[r2SCAN] Er-Co-Ga compound ErCoGa in Pnma: average QTAIM atomic volume of Er = 16.2 Å³, average QTAIM atomic volume of Co = 17.2 Å³, average QTAIM atomic volume of Ga = 19.2 Å³
[r2SCAN+rVV10] C₁₅H₁₃HgNOS₂ in Cc: average QTAIM atomic volume of N = 13.7 Å³, average QTAIM atomic volume of H = 6.4 Å³, average QTAIM atomic volume of Hg = 25.9 Å³, average QTAIM atomic volume of C = 10.6 Å³, average QTAIM atomic volume of O = 17.7 Å³, average QTAIM atomic volume of S = 24.4 Å³
[r2SCAN+rVV10] ytterbium tin iodide (YbSnI₄) in P2/m: average QTAIM atomic volume of Yb = 17.9 Å³, average QTAIM atomic volume of Sn = 25.1 Å³, average QTAIM atomic volume of I = 49.0 Å³
[r2SCAN+rVV10] AcK₃Sb₂Se₆ in C2/m: average QTAIM atomic volume of K = 21.8 Å³, average QTAIM atomic volume of Ac = 25.8 Å³, average QTAIM atomic volume of Sb = 22.9 Å³, average QTAIM atomic volume of Se = 38.3 Å³
[r2SCAN+rVV10] rubidium yttrium neptunium telluride (Rb₃Y₃NpTe₈) in R3̄m: average QTAIM atomic volume of Rb = 30.2 Å³, average QTAIM atomic volume of Y = 16.5 Å³, average QTAIM atomic volume of Np = 22.4 Å³, average QTAIM atomic volume of Te = 50.2 Å³
[r2SCAN] Y-Rh-Au compound Y₈RhAu₂ in C2/m: average QTAIM atomic volume of Y = 20.8 Å³, average QTAIM atomic volume of Rh = 44.2 Å³, average QTAIM atomic volume of Au = 42.1 Å³
[r2SCAN+U] CuFeCr2O7 in P1: average QTAIM atomic volume of Cu = 10.1 Å³, average QTAIM atomic volume of Fe = 7.8 Å³, average QTAIM atomic volume of Cr = 7.5 Å³, average QTAIM atomic volume of O = 13.7 Å³
[r2SCAN] Ti-Pd-Au compound Ti₂Pd₆Au in C2/m: average QTAIM atomic volume of Ti = 9.7 Å³, average QTAIM atomic volume of Pd = 16.4 Å³, average QTAIM atomic volume of Au = 18.8 Å³
[r2SCAN] scandium manganese phosphide (Sc₆MnP₂) in P6̄2m: average QTAIM atomic volume of Sc = 13.4 Å³, average QTAIM atomic volume of Mn = 35.2 Å³, average QTAIM atomic volume of P = 30.3 Å³
[r2SCAN+rVV10] C6H13InO3 in P1: average QTAIM atomic volume of In = 17.4 Å³, average QTAIM atomic volume of H = 7.2 Å³, average QTAIM atomic volume of C = 9.6 Å³, average QTAIM atomic volume of O = 15.0 Å³
[r2SCAN] barium calcium ruthenium oxide (Ba₂CaRuO₆) in Fm3̄m: average QTAIM atomic volume of Ba = 22.8 Å³, average QTAIM atomic volume of Ca = 10.6 Å³, average QTAIM atomic volume of Ru = 9.0 Å³, average QTAIM atomic volume of O = 13.3 Å³
[r2SCAN+rVV10] potassium indium selenide (K₃InSe₃) in C2/m: average QTAIM atomic volume of K = 23.1 Å³, average QTAIM atomic volume of In = 21.0 Å³, average QTAIM atomic volume of Se = 46.6 Å³
[r2SCAN] magnesium tin phosphide (MgSnP₁₄) in Pnma: average QTAIM atomic volume of Mg = 7.4 Å³, average QTAIM atomic volume of Sn = 28.7 Å³, average QTAIM atomic volume of P = 23.1 Å³
[r2SCAN] orthorhombic Pr₂SiO₄Te: average QTAIM atomic volume of Pr = 17.8 Å³, average QTAIM atomic volume of Si = 2.8 Å³, average QTAIM atomic volume of O = 13.9 Å³, average QTAIM atomic volume of Te = 37.3 Å³
[r2SCAN] PdSiS in Pca2₁: average QTAIM atomic volume of Pd = 18.1 Å³, average QTAIM atomic volume of Si = 11.5 Å³, average QTAIM atomic volume of S = 19.8 Å³
[r2SCAN] Pd-Bi compound Pd₇Bi in Fm3̄m: average QTAIM atomic volume of Pd = 15.8 Å³, average QTAIM atomic volume of Bi = 17.4 Å³
[r2SCAN] Sr-Mg-In compound SrMgIn₆ in Amm2: average QTAIM atomic volume of Sr = 20.7 Å³, average QTAIM atomic volume of Mg = 9.7 Å³, average QTAIM atomic volume of In = 31.8 Å³
[r2SCAN] hafnium titanium palladium nitride (HfTi₂PdN) in P4/mmm: average QTAIM atomic volume of Hf = 13.6 Å³, average QTAIM atomic volume of Ti = 10.7 Å³, average QTAIM atomic volume of Pd = 27.0 Å³, average QTAIM atomic volume of N = 11.4 Å³
[r2SCAN+rVV10] rubidium silver bismuth chloride (RbAgBiCl₆) in C2: average QTAIM atomic volume of Rb = 29.1 Å³, average QTAIM atomic volume of Ag = 17.1 Å³, average QTAIM atomic volume of Bi = 20.6 Å³, average QTAIM atomic volume of Cl = 34.6 Å³
[r2SCAN] Dy2Co3Ge5 in C2/c: average QTAIM atomic volume of Dy = 15.8 Å³, average QTAIM atomic volume of Co = 13.7 Å³, average QTAIM atomic volume of Ge = 17.4 Å³
[r2SCAN] Ca2Pd3GaGe4 in P-4m2: average QTAIM atomic volume of Ca = 13.9 Å³, average QTAIM atomic volume of Pd = 21.8 Å³, average QTAIM atomic volume of Ga = 17.0 Å³, average QTAIM atomic volume of Ge = 19.6 Å³
[r2SCAN] Sc-Mg-Ag-Zn compound Sc₂Mg₂Ag₃Zn in P4̄m2: average QTAIM atomic volume of Sc = 12.0 Å³, average QTAIM atomic volume of Mg = 6.4 Å³, average QTAIM atomic volume of Ag = 28.7 Å³, average QTAIM atomic volume of Zn = 25.7 Å³
[r2SCAN+rVV10] C₁₃H₁₀Cl₂O₃ in P1̄: average QTAIM atomic volume of C = 9.7 Å³, average QTAIM atomic volume of H = 5.7 Å³, average QTAIM atomic volume of O = 16.1 Å³, average QTAIM atomic volume of Cl = 30.3 Å³
[r2SCAN] ScTiCo in P-62m: average QTAIM atomic volume of Sc = 11.7 Å³, average QTAIM atomic volume of Ti = 12.9 Å³, average QTAIM atomic volume of Co = 24.6 Å³
[r2SCAN] In-Ga-Al compound In₂Ga₉Al in P4/mmm: average QTAIM atomic volume of In = 24.1 Å³, average QTAIM atomic volume of Ga = 19.2 Å³, average QTAIM atomic volume of Al = 12.8 Å³
[r2SCAN] Ba6Ag5In in Immm: average QTAIM atomic volume of Ba = 30.5 Å³, average QTAIM atomic volume of Ag = 38.4 Å³, average QTAIM atomic volume of In = 43.7 Å³
[r2SCAN] cobalt rhodium telluride (CoRhTe₆) in R3̄: average QTAIM atomic volume of Co = 12.4 Å³, average QTAIM atomic volume of Rh = 17.9 Å³, average QTAIM atomic volume of Te = 27.2 Å³
[r2SCAN] Sc-Ni-Ir compound Sc₂NiIr₃ in R3̄m: average QTAIM atomic volume of Sc = 10.5 Å³, average QTAIM atomic volume of Ni = 12.2 Å³, average QTAIM atomic volume of Ir = 20.4 Å³
[r2SCAN] scandium aluminum germanide (Sc₂AlGe₂) in Immm: average QTAIM atomic volume of Sc = 12.1 Å³, average QTAIM atomic volume of Al = 14.3 Å³, average QTAIM atomic volume of Ge = 26.9 Å³
[r2SCAN+U] La11V4O26 in P-1: average QTAIM atomic volume of La = 19.1 Å³, average QTAIM atomic volume of V = 8.0 Å³, average QTAIM atomic volume of O = 16.0 Å³
[r2SCAN+U] lithium strontium nickel fluoride (LiSrNiF₆) in P3̄1c: average QTAIM atomic volume of Li = 2.9 Å³, average QTAIM atomic volume of Sr = 17.5 Å³, average QTAIM atomic volume of Ni = 7.0 Å³, average QTAIM atomic volume of F = 15.3 Å³
[r2SCAN] strontium palladium germanide (SrPd₃Ge) in Imma: average QTAIM atomic volume of Sr = 19.4 Å³, average QTAIM atomic volume of Pd = 22.4 Å³, average QTAIM atomic volume of Ge = 17.4 Å³